| Compound | System | Functional | Remark | Result |
|---|---|---|---|---|
| 2H-WSe2 | tungsten-site iron (Fe_W) | r²SCAN+rVV10 with HSE06 band edges | a further charge may be stable; this method missed its lab check | maximum stable charge state, q_max 1 e |
| interstitial O in non-crystalline In-Zn oxide of metal ratio In:Zn = 2:1 | average over sites, Fermi energy at the conduction band bottom, with respect to ½O2 | hybrid DFT (HSE06) | a learned potential made the glass; not checked against measurements, and a related check on crystals missed | defect formation energy E^f[X^q] for q = 0 0.77 eV; defect formation energy E^f[X^q] for q = -2 -0.32 eV |
| amorphous In-Ga-Zn oxide (In:Ga:Zn = 1:3:6) | Ga atom (neighbours O at 1.86, 1.89 and 1.90 Å; nearest metal Ga at 2.65 Å; 1.73 Å from the defect) at an O vacancy holding one H (charge 0; as H on metal; the missing O was bonded to 1 In, 2 Ga and 1 Zn; nearest metals Ga at 1.7 Å, Ga at 1.9 Å, Zn at 1.9 Å, In at 2.6 Å and Ga at 3.2 Å) | DFT (r2SCAN) | a learned potential made the glass; this form is never the stable one in HSE06 | spin-up minus spin-down s-electron count in the atomic PAW sphere 0.067 electrons; l = 1 projected spin population in the atom's PAW augmentation sphere 0.067 electrons; nd↑ − nd↓ in the atom's PAW sphere 0.012 electrons |
| 4H-SiC | oxygen–arsenic complex (O_i–As_Si), 4H polytype, charge +1, C1 symmetry, local vibrational mode: the only one, an asymmetric C-O-Si stretch | DFT (r2SCAN) | - | mode kinetic energy fraction on the defect O 0.60; fraction of the mode's kinetic energy on a C atom 1.38 Å from the defect's O atom 0.34; fraction of the mode's kinetic energy on a Si atom 1.60 Å from the defect's O atom 0.04; angle between the c axis and the displacement of the defect O atom 9 deg |
| gaseous MoCp2Me2⁺ | doublet, cation of: bis(cyclopentadienyl)dimethylmolybdenum | ωB97X-D3(BJ) | - | zero-point vibrational energy (ZPVE) 6.762 eV |
| surface-fluorinated β-Ga2O3(010), 11.6 F nm⁻² | ligand transfer F* + Zn(C2H5)2 → C2H5* + ZnF(C2H5), which hands C2H5 to a top Ga atom (originally bonded to 3 F and 2 O), in-plane supercell area: 1.37 nm2 | r²SCAN+rVV10 | not checked against measurements; its electronic state is in doubt; the surface is metastable, as it has a lower form | binding energy of the reactant on the surface before reaction (negative if bound) -0.91 eV |
| clean Au(100) surface after uptake of 8.9 Br atoms/nm² | reaction HBr(g) → Br(surface) + 1/2 H2(g), in-plane supercell area: 1.34 nm2 | RPBE//r²SCAN+rVV10 | r2SCAN+rVV10 missed its lab check; a rebuilt layer, which a real surface needn't reach | coverage-averaged reaction energy, 0 → this coverage 0.01 eV |
| clean Cu(100) surface after uptake of 3.9 Br atoms/nm² | removal of one surface atom as CuBr(g), in-plane supercell area: 1.01 nm2 | rev-vdW-DF2//r²SCAN+rVV10 | not checked against measurements; an upper bound | ΔE_rem (minimum over sites found, any ligands supplied by the surface) 3.97 eV |